Compound & Symmetry & Case & Functional & Remark & Result & experimental value \\
\hline
Cd₂HgS₂Te & Imm2 & - & DD-PBE0 & - & calculated largest energy gap near the Fermi level 0.808 eV; calculated energy of the lowest unoccupied state relative to the highest occupied state 0.808 eV & - \\
wurtz-stannite CdCu₂S₄Si & - & vanadium on the Cd site, 1 of 4 replaced & DFT-r2SCAN & - & calculated largest energy gap near the Fermi level 0.981 eV; calculated energy of the lowest unoccupied state relative to the highest occupied state 0.981 eV & undoped CdCu2S4Si (orthorhombic, Pmn21): band gap 2.45 eV \\
lanthanum hafnium oxide (La₂HfO₅) & Cmcm & - & DFT-r2SCAN & - & calculated largest energy gap near the Fermi level 3.990 eV; calculated energy of the lowest unoccupied state relative to the highest occupied state 3.990 eV & - \\
tin oxide (SnO₂) & P1 & N on the O site (N_O) (site 6 of 8), with 6.25% nitrogen & HSE06@PBE & - & calculated largest energy gap near the Fermi level 3.094 eV; calculated energy of the lowest unoccupied state relative to the highest occupied state 3.094 eV; cell spin magnetic moment 1 μ_B & undoped SnO2 (phase not stated): band gap 3.6 eV (bulk, approximate) \\
Cu2Ga2S3Te & C2 & As substituting for S (site 1 of 2), 1 in 12 & DFT-HSE06 & doubtful & calculated largest energy gap near the Fermi level 0.834 eV; cell spin magnetic moment 1 μ_B & - \\
chalcopyrite ZnSiAs2 & I-42d & V substituting for Si, 1 in 8 & CAM-B3LYP & doubtful & calculated largest energy gap near the Fermi level 3.470 eV & undoped ZnSiAs2 (chalcopyrite, I-42d): band gap 1.7 eV (300 K, direct) \\
CaNi2P2O8 & R-3 & neutral O vacancy (3-fold site), 52-atom cell & DFT-PBEsol & - & calculated largest energy gap near the Fermi level 1.164 eV; calculated energy of the lowest unoccupied state relative to the highest occupied state 1.164 eV & - \\
lithium scandium bismuth oxide (LiSc₂BiO₆) & R3 & - & DFT-HSE06 & - & calculated largest energy gap near the Fermi level 3.732 eV; calculated energy of the lowest unoccupied state relative to the highest occupied state 3.732 eV & - \\